Task: estimate the r²SCAN+U+rVV10 result for Mn3SrBr8 in R-3m.
Answer: ΔE to next VB (same spin) 0.00 eV

Q: What does r²SCAN give for BiSc2RuO8 in Cmmm?
A: The antiferromagnetic-to-paramagnetic transition temperature is 30 K, the mean-field ordering temperature is 43 K, the Curie–Weiss temperature is -43 K, the magnon band width is 23 meV, the spin-wave velocity along the fastest direction is 11 km s⁻¹ and the minimum spin-wave velocity is 8.7 km s⁻¹.